Calculated properties

CoZn2 (I4/mmm); r2SCAN meta-GGA; maximum local magnetic moment 1.57 μB; magnetisation μ_0M 0.00 T; magnitude of the spin polarisation P at the Fermi energy 0.00 %; E(lowest non-FM order) − E(FM) -62 meV per magnetic atom
Ni2Pd6Te (I4/mmm, tetragonal); DFT (PBEsol) (remark: the magnetic order is undecided); maximum local magnetic moment 0.81 μB; magnetisation μ_0M 0.21 T; magnitude of the spin polarisation P at the Fermi energy 60 %; E(lowest non-FM order) − E(FM) 3 meV per magnetic atom
ZrTaV2Se6 (P-1); r²SCAN+rVV10; maximum local magnetic moment 1.97 μB; magnetisation μ_0M 0.00 T; magnitude of the spin polarisation P at the Fermi energy 0.00 %; E(lowest non-FM order) − E(FM) -21 meV per magnetic atom
Fe3Co3Ga2 (Pmmm, orthorhombic); r2SCAN meta-GGA; maximum local magnetic moment 2.95 μB; magnetisation μ_0M 1.50 T; magnitude of the spin polarisation P at the Fermi energy 12 %; E(lowest non-FM order) − E(FM) 97 meV per magnetic atom
Fe3Ni4Zn (P4/mmm, tetragonal); r2SCAN meta-GGA; maximum local magnetic moment 3.03 μB; magnetisation μ_0M 1.45 T; magnitude of the spin polarisation P at the Fermi energy 49 %; E(lowest non-FM order) − E(FM) 48 meV per magnetic atom
Mg3Mn2Ge2Te7 (P3m1, trigonal); r2SCAN meta-GGA; maximum local magnetic moment 4.37 μB; magnetisation μ_0M 0.00 T; E(lowest non-FM order) − E(FM) -81 meV per magnetic atom
Ni2O3 (R-3c); r²SCAN+U; maximum local magnetic moment 1.17 μB; magnetisation μ_0M 0.51 T; magnitude of the spin polarisation P at the Fermi energy 100 %
NiCo2SnO6 (Pc, monoclinic); r²SCAN+U+rVV10; maximum local magnetic moment 1.64 μB; magnetisation μ_0M 0.00 T; E(lowest non-FM order) − E(FM) -19 meV per magnetic atom
Sc2Re (Fd-3m, cubic); r2SCAN meta-GGA (remark: the magnetic order is undecided); maximum local magnetic moment 0.05 μB; magnetisation μ_0M 0.02 T; magnitude of the spin polarisation P at the Fermi energy 14 %; E(lowest non-FM order) − E(FM) 2 meV per magnetic atom
Mn5PtAs2 (P4/nmm); r²SCAN+rVV10; maximum local magnetic moment 3.98 μB; magnetisation μ_0M 0.33 T; magnitude of the spin polarisation P at the Fermi energy 40 %; E(lowest non-FM order) − E(FM) -180 meV per magnetic atom
TmMn2Si2C (P4/mmm); r2SCAN meta-GGA (remark: 4f moments left out); maximum local magnetic moment 2.14 μB; magnetisation μ_0M 0.00 T; magnitude of the spin polarisation P at the Fermi energy 0.00 %; E(lowest non-FM order) − E(FM) -89 meV per magnetic atom
SrCoSb2S5 (P21/c, monoclinic); r2SCAN meta-GGA; maximum local magnetic moment 2.32 μB; magnetisation μ_0M 0.00 T; E(lowest non-FM order) − E(FM) -31 meV per magnetic atom
MnMoO4 (P-421m); r²SCAN+U; maximum local magnetic moment 3.54 μB; magnetisation μ_0M 0.89 T; magnitude of the spin polarisation P at the Fermi energy 100 %; E(lowest non-FM order) − E(FM) 21 meV per magnetic atom
Ba3Mn2IrO9 (R-3m, rhombohedral); r²SCAN+U; maximum local magnetic moment 2.63 μB; magnetisation μ_0M 0.00 T
Y12MnCo4Pb (Immm, orthorhombic); r2SCAN meta-GGA; maximum local magnetic moment 4.16 μB; magnetisation μ_0M 0.00 T; magnitude of the spin polarisation P at the Fermi energy 0.00 %; E(lowest non-FM order) − E(FM) -5 meV per magnetic atom
Ni2Cr3Te6 (P-31m, trigonal); r²SCANh (remark: the magnetic order is undecided); maximum local magnetic moment 3.45 μB; magnetisation μ_0M 0.00 T; E(lowest non-FM order) − E(FM) -28 meV per magnetic atom